Calculated properties

Q: What does PET-MAD-S 1.6 (machine-learned potential) give for SrCd$_{4}$O$_{5}$ (#87)?
A: The lowest optical phonon at the zone centre (negative if imaginary) is 108.6 cm⁻¹.

Q: What does GGA-PBEsol give for Sn$_{2}$Ag (#225) (+0.8% biaxial strain parallel to (111))?
A: The lowest optical phonon at the zone centre (negative if imaginary) is 93.05 cm⁻¹.

Q: What does r²SCAN give for In3Al2AsSb4 (R3m) (-1% biaxial strain in the (10-10) plane)?
A: The lowest optical phonon at the zone centre (negative if imaginary) is 28.12 cm⁻¹.

Q: What does GGA-PBEsol give for ordered CuIn$_{0.5}$Al$_{0.5}$Te$_{2}$ (#82)?
A: The lowest optical phonon at the zone centre (negative if imaginary) is 52.26 cm⁻¹, the mean lattice thermal conductivity at 300 K is 8.751 W/(m K), the lattice thermal conductivity across the c axis at 300 K is 8.990 W/(m K), the lattice thermal conductivity along the c axis at 300 K is 8.274 W/(m K) and the mean lattice thermal conductivity at 300 K with a single isotope of each element is 8.906 W/(m K).

Q: What does r²SCAN give for Ti3Ru (Immm) (-1% biaxial strain in the (001) plane)?
A: The lowest optical phonon at the zone centre (negative if imaginary) is 174.9 cm⁻¹.

Q: What does r²SCAN give for Bi$_{4}$Ga$_{4}$CdTe (#160) (+1.5% biaxial strain parallel to (11$\bar{2}$0))?
A: The lowest optical phonon at the zone centre (negative if imaginary) is 22.70 cm⁻¹.

Task: estimate the r²SCAN result for B1 strontium oxide (under biaxial strain of +1.6% in the (001) plane, other dimensions fixed).
Answer: lowest optical phonon at the zone centre (negative if imaginary) 181.9 cm⁻¹, mean electronic relative permittivity 3.503, long-wavelength refractive index (mean over directions) 1.871 and birefringence (extraordinary less ordinary index) 0.002
Experimentally, unstrained SrO (Fm-3m) has a refractive index of 1.87 (at 589.3 nm, 293 K). Experimentally, unstrained SrO (rocksalt, Fm-3m) has an electronic permittivity of 3.46.

Q: What does GGA-PBEsol give for Sb$_{4}$O$_{4}$TeS (#65)?
A: The lowest optical phonon at the zone centre (negative if imaginary) is -92.67 cm⁻¹.